A neutral Sn interstitial in NiAu4Cu3Sn4 (Pmmm) (24-atom cell, from the pure elements) was studied in r2SCAN meta-GGA (remark: doubtful: a label or description may not fit the structure that was computed), where its formation energy equals 2.40 eV. Within HSE06 hybrid DFT, the neutral hydrogen interstitial in Zr₄C₃P (P6₃/mmc) (pure-element reservoirs, 48-atom supercell) (remark: doubtful: it includes the strain energy of another functional's geometry) is found to have a formation energy of 0.81 eV.